First-principles data

CdIn2SnO6 in R3; HSE06; computed Eg (direct): 2.67 eV; density: 7.30 g/cc
NaMg7V2O9F in P4/mmm; r²SCAN; cell volume per atom: 9.7 Å³/atom
lead metaniobate in P-31m; r²SCAN; computed Eg: 2.50 eV
bismuth titanate in I-43d; r²SCAN; K0: 43 GPa
rock-salt CdTe in Fm-3m, no spin; r²SCAN; density: 7.08 g/cc; cohesive energy: 2.07 eV per atom; D(EF): 0.425 per eV per atom; vs lab value: CdTe (F-43m): density 5.85 g/cm³ (polycrystal, hot-pressed), cohesive energy 2.2 eV per atom
Ti2V3O10 in Pmn2_1; r²SCAN+U; heat of formation: -2.78 eV per atom
Zn2SnGeP4 in I-4; HSE06+D3; computed Eg (direct): 2.04 eV; computed band gap including spin-orbit coupling: 1.93 eV; density: 4.49 g/cc; energy above the lowest-energy combination of other phases: 6 meV/atom
Ba4SrCo2N4 in P2_1/c, temperature: 300; Boltzmann equation in r²SCAN (remark: without scattering by spins); mean κ_lat at T = 300 K obtained by solving the phonon Boltzmann equation with r2SCAN force constants: 0.82 W/m·K; lattice thermal conductivity along the least conductive direction at 300 K (BTE, r2SCAN): 0.67 W/m·K; r2SCAN Boltzmann-transport lattice thermal conductivity anisotropy (highest/lowest direction) at 300 K: 1.43